Simulation summary

intermediate complex in the ligand exchange RuHF4 + BH3 → RuH2F3 + BH2F in the gas phase, quartet, with both the old and the new bonds | ωB97X-D3(BJ) | B-F bond distance (bond that forms during the reaction): 1.50 Å | MBO(B–F) for the bond formed during the reaction: 0.66